DFT results

Within r2SCAN with half a core hole, an O atom (neighbours Ga at 1.87 Å (which has 4 O), Zn at 1.89 Å (4 O), Zn at 1.96 Å (4 O); 2.54 Å from the defect) at an O vacancy (charge 0; the missing O was bonded to 1 In and 3 Zn; nearest metals In at 1.6 Å, Zn at 1.8 Å, Zn at 2.2 Å, Zn at 2.6 Å and In at 3.2 Å) in amorphous InGaZnO4 (remark: such values missed their lab check; a learned potential made the glass) is found to have a shift of the onset of the O K-edge absorption (relative to the same atom without the defect) of 0.07 eV and a shift of the centroid of the O K-edge absorption (relative to the same atom without the defect) of 0.11 eV.